DFT results

amorphous Ga2O3, Ga atom (with a share of the trapped electrons; neighbours O at 1.87, 1.89 and 1.89 Å; nearest metal Ga at 2.41 Å; 3.21 Å from the defect) at interstitial H (charge -1; as a hydroxyl; nearest metals Ga at 2.4 Å, Ga at 2.6 Å, Ga at 2.6 Å, Ga at 2.7 Å and Ga at 2.8 Å) / HSE06 on r2SCAN geometries (remark: such values missed their lab check; a learned potential made the glass; metals trap two of the electrons; includes a lasting rearrangement of the glass) / ⁷¹Ga quadrupolar coupling constant C_Q: -23.4 MHz / quadrupolar asymmetry: 0.54
freestanding AlN thin film with (0001) orientation and 10 cation layers derived from the wurtzite structure (P63mc), bare surfaces / r2SCAN+rVV10 (remark: this method missed its lab check; the relaxation didn't fully converge) / (d_2,3 − d_bulk)/d_bulk for cation planes numbered from the +P face: -0.6 % / (d_3,4 − d_bulk)/d_bulk for cation planes numbered from the +P face: -0.6 % / (d_4,5 − d_bulk)/d_bulk for cation planes numbered from the +P face: -0.6 % / (d_5,6 − d_bulk)/d_bulk for cation planes numbered from the +P face: -0.6 % / (d_6,7 − d_bulk)/d_bulk for cation planes numbered from the +P face: -0.6 %
hexagonal La2O3, substitutional N impurity at the O site paired with a substitutional Si impurity at the La site, charge +1, spin 1/2, on the O site with 6 La at a mean 2.73 Å, about Cs symmetry, nucleus: La with 6 O at 2.37 to 2.68 Å and 1 N at 2.69 Å, 2.69 Å from the atom with the most spin, mean of 2 alike / DD-PBE0 on HSE06 geometries (remark: this charge is never the stable one) / Voronoi atomic spin population ρ: -0.001 electrons
zinc blende InP (space group F-43m, no. 216), substitutional N impurity at the P site paired with a P-on-In antisite defect, charge +1, spin 1/2, about C3v symmetry, nucleus: P with 3 P at 2.26 Å, part of the defect, 3.23 Å from the atom with the most spin / r2SCAN on HSE06 geometries (remark: this charge is never the stable one; the isotropic part lacks core polarization) / ³¹P isotropic hyperfine interaction a_iso: 437 MHz / b(³¹P) (A∥ = a + 2b): 18.9 MHz
InAl3P4 (space group P-43m), interstitial W, an ordered alloy / r2SCAN with HSE06 band edges (remark: a lower state may be missing; such peaks were too low in GaN) / PL band maximum ħω_max for radiative capture of a VBM hole in charge state 0: 1.14 eV
a single Ge adatom on bare cubic TaN(100), distorted / RPBE (remark: not checked against measurements; a soft, vacancy-free slab, unlike the real crystal) / adsorption energy relative to the free atom (negative = bound): -3.174 eV
dissociation of adsorbed CoH(PF3)4 into adsorbed CoH(PF3)3 and PF3 on the Si-terminated CoSi2(111) surface precovered with 16.1 silicon atoms per nm², surface cell area 1.49 nm² / RPBE//rev-vdW-DF2 (remark: the barrier may be too high, as the path starts above the reactants' lowest state; the saddle is mainly another motion than the bond's breaking) / saddle-point energy with respect to the gaseous reactant: 1.86 eV / ΔETS relative to the clean surface (gas-phase reference for both): -0.21 eV
Ge(100)-(2×1), with one OH and one H on each dimer, and every OH on the same side of the row, recoil ejection of H from the surface, kick along the outward normal to the H atom, which has 1 H-Ge bond to the surface and lies 0.66 Å below the highest atom, 1.28 nm² cell at 0 K / r2SCAN+rVV10 on r2SCAN geometries (remark: the same calculation in r2SCAN missed its lab check on differences between elements' cohesive energies) / energy required to fully detach neutral H without re-optimisation of any atomic positions: 3.16 eV
reaction Ni(tmeda)Cl2* → NiCl2* + tmeda* on Al/Ni-terminated NiAl(110) precovered with 7.3 CH3 per nm², 1.64 nm² cell, tmeda: tetramethylethylenediamine / r2SCAN+rVV10//rev-vdW-DF2 (remark: the same calculation in rev-vdW-DF2 missed its lab check on clean surfaces' barriers; the clean surface's value is doubtful; DFT didn't follow the whole path; may be bound too weakly, as this method favours another spin; it binds differently on the clean surface) / ΔETS relative to the clean surface (gas-phase reference for both): 0.67 eV
ScN (211) (space group Fm-3m, no. 225), N atom 0.59 Å beneath the outermost atom of a relaxed 1×1 slab, Sc–N-terminated on both sides, thickness 15.6 Å, interlayer spacing 0.92 Å at the cleavage plane / r²SCAN (remark: may depend on the slab's thickness) / vertical shift from the bulk lattice site (positive towards the vacuum): -0.13 Å / in-plane displacement from the bulk position: 0.01 Å / QTAIM atomic charge: -1.75 e / shortest N-Sc interatomic distance: 1.961 Å
cobalt interstitial in amorphous Sc2O3, in charge state 0, mean value across supercells / r²SCAN (remark: a learned potential made the glass) / Bader charge of Co at the highest-energy point of the migration path: 0.38 e / net spin moment at the migration saddle point: 1 μ_B / nearest-neighbor distance of Co at the transition state of migration: 1.90 Å / E_strain(TS) of the amorphous host, migration: 1.16 eV
bare monoclinic HfO2(-111), Si atom (bonded to 2 H and 2 N, and to O of the surface) of intact adsorbed SiH2(NHtBu)2, coverage 0.76 per nm² / r2SCAN+rVV10 (remark: at best metastable, as a reacted form is lower) / shortest Si–H bond length: 1.49 Å / Si-H bond length (max): 1.68 Å / shortest Si–N bond length: 1.79 Å / Si-N bond length (max): 1.85 Å / distance from adsorbate Si to the bonded surface O atom: 1.74 Å / vertical distance above the highest heavy atom of the adsorbate-free surface: 1.2 Å